{"compound": "amorphous InGaZnO4 of low density (4.75 g/cm³)", "system": "O atom (bonded to 2 In and 1 Ga; 3.35 Å from the defect) at an O vacancy (charge 0; the missing O was bonded to 3 In; nearest metals In at 1.9 Å, In at 2.1 Å, In at 2.4 Å, Ga at 3.3 Å and Ga at 3.6 Å)", "method": "r2SCAN", "remark": "not checked against measurements; a learned potential made the glass; with the core hole its sign may differ", "initial-state O 1s core-level binding energy shift relative to the O average in the defect-free film [eV]": -0.29, "O 1s binding energy shift in the initial-state approximation, relative to the same atom without the defect [eV]": 0.28}